With r2SCAN+rVV10 with HSE06 band edges, we obtain for P63/mmc V2GaC(0001) on R-3 Ba2BiSbO6(10-11) (remark: this method failed a lab check: a barrier's change between two metals on one substrate) a Schottky barrier Φn of 0.74 eV.
With r2SCAN+SOC, we obtain for Ti2Au2In [P4/mbm] a magnetic anisotropy constant K of 0.71 MJ/m³ and a magnetocrystalline anisotropy energy of 0.20 meV per magnetic atom.
With r2SCAN+SOC, we obtain for tetragonal MgMnGa2 [P4/mmm] a Mn orbital magnetic moment (spin quantization axis along c) of 0.015 μB and a μ_orb of Mn (spins ∥ a) of 0.011 μB.
Calculations on p-type carriers in rhombohedral Bi2Ge2Te5 [R3m] with HSE06+SOC yield a Seebeck coefficient S at T = 300 K and doping concentration 1e+21 cm⁻³ of 8 μV/K.
With r2SCAN with HSE06 band edges, we obtain for the point defect Mo(W) in β-tungsten(VI) oxide [Pbcn] (Δμ at the growth limit of lowest defect ΔHf) a defect formation energy at mid-gap of 0.08 eV.
Calculations on tetragonal Cu5Au4 [I4/mmm] with r2SCAN yield a principal EFG component Vzz at the Au site of 2.22 ×10²¹ V/m², a gold electric field gradient (EFG) asymmetry parameter of 0.02, a magnitude of e²qQ/h at the Au site of 29.4 MHz and a max. NQR freq. (Au) of 14.7 MHz.
Calculations on tetragonal ordered Mg0.25Cd0.25Zn0.5Se [I-42m] with r2SCAN+rVV10 and r2SCAN yield a polaron-renormalized hole effective mass of 0.92 mₑ.
Calculations on quaternary Heusler MnFeCoGa [F-43m] with r2SCAN+SOC yield a magnetic anisotropy constant K of -0.37 MJ/m³ and a magnetocrystalline anisotropy energy of -0.037 meV per magnetic atom.
With r2SCAN, we obtain for rhombohedral Mn2CrGeS6 [R3] an rms atomic displacement of manganese per Cartesian direction at 0 K of 0.044 angstrom, an rms atomic displacement of chromium per Cartesian direction at 0 K of 0.043 angstrom, an rms atomic displacement of germanium per Cartesian direction at 0 K of 0.046 angstrom and an rms atomic displacement of sulfur per Cartesian direction at 0 K of 0.051 angstrom.
Calculations on the point defect Sc(i) in hexagonal yttrium scandate [P6_3cm] with DD-RSH-CAM (remark: further charges may be stable) yield a (+1/+2) defect level above the top of the valence band of 4.92 eV and a (+1/+2) defect level below the bottom of the conduction band of 1.53 eV.
Calculations on Cu2Al2Se3S [C2] with r2SCAN (remark: signs depend on the cell's orientation) yield a d16 (SHG) of 2.72 pm/V, a d14 (SHG) of 1.17 pm/V and a d23 (SHG) of -0.45 pm/V.
Calculations on tetragonal TiPd6Pt [P4/mmm] with r2SCAN yield a principal EFG component Vzz at the Pt site of -3.64 ×10²¹ V/m² and a platinum electric field gradient (EFG) asymmetry parameter of 0.00.